Calculated properties

P63/mcm Ta5N6(0001) on R-3 CaPtF6(01-12)
functional: r2SCAN+rVV10
closest atomic contact across the interface: 1.99 Å
interfacial dipole energy: -1.62 eV